{"compound": "CuPt-ordered In2PAs", "space_group": "R3m", "system": "+2% isotropic strain within the (0001) plane", "method": "optB86b-vdW", "average volume per atom [Å³/atom]": 28}
{"compound": "ReBaO3", "space_group": "Pm-3m", "system": "+0.5% isotropic strain within the (111) plane", "method": "MACE-MPA-0 (machine-learned potential)", "average volume per atom [Å³/atom]": 14}